Simulation summary

At the HSE06 hybrid DFT level, Pb2HgZn3Te6 (P3m1) shows a heat of formation of -0.41 eV per atom.
At the MS1 level, Ti6CO2 (P-31m) (remark: doubtful: it includes the strain energy of another functional's geometry) shows a heat of formation of -1.46 eV per atom.
At the r²SCAN+D3(BJ) level, Sr4O2IBr3 (Cm) (remark: doubtful: it includes the strain energy of another functional's geometry) shows a heat of formation of -2.76 eV per atom.
According to r²SCAN+D3(BJ)-ATM, KNaTeBr2Cl4 (C2) has a heat of formation of -1.37 eV per atom.
According to TM, TaSiCSn (R3m) has a heat of formation of 0.64 eV per atom.
At the PET-OMat-S (machine-learned potential) level, Cs2NaLiS2 (P-4m2) shows a heat of formation of -1.11 eV per atom.
According to r²SCAN+rVV10, Sr4SeTe3 (Cmmm) has a heat of formation of -2.11 eV per atom.
At the rVV10 level, IrGe2 (I4/mcm) (remark: doubtful: it includes the strain energy of another functional's geometry) shows a heat of formation of -0.06 eV per atom.